Simulation summary

TASK predicts that the Ge dangling bond backed by Si_2Ge, with added O, in the interface region of SiO2 on a strain-relaxed Si0.5Ge0.5(001) substrate (0.9 Å into the Si0.5Ge0.5 from interface 1) (remark: one site in one model; shallow levels aren't counted; a lower structure may be missing; the passivant also bonds to other atoms; its rebonding leaves an atom further out short of a bond) has a stable charge state at the VBM of Si0.5Ge0.5 of 0.00 e and a q(E_F = E_CBM), Si0.5Ge0.5 of -1 e.